{"compound": "Li4Ba3Sn8", "space_group": "C2/m", "method": "HSE06 with spin–orbit coupling", "intrinsic Seebeck coefficient along the least conductive principal axis at 300 K [uV/K]": -9, "intrinsic Seebeck coefficient along the least conductive principal axis at 600 K [uV/K]": -2}
{"compound": "Y₅AuAl₄", "space_group": "P4/mmm, no. 123", "method": "DFT (r2SCAN)", "principal EFG component Vzz at the Au site [×10²¹ V/m²]": -3.24, "(Vxx − Vyy)/Vzz at the Au site": 0.00, "magnitude of CQ(Au) [MHz]": 42.9, "max. NQR freq. (Au) [MHz]": 21.5}